bulk layered hexagonal (P63/mmc) GaN was studied in LDA on r2SCAN+rVV10 geometries (remark: not checked against measurements), where its excess energy over wurtzite bulk (P63mc) equals 486.9 meV per cation.